DFT results

SevenNet-0 (machine-learned potential) run on Cs2InF5 (P4/mmm, #123) finished: lowest zone-center optical phonon frequency (negative if imaginary) = 35.24 cm^-1
PBEsol run on iron(II) pyrophosphate (C2/m, #12), -0.5% strain applied along the [010] axis finished: maximum spin magnetic moment on a single atom = 3.601 Bohr magnetons, energy difference ΔE with respect to the unstrained lattice = 0.141 meV/atom, uniaxial stress σ (positive in tension) = -0.573 GPa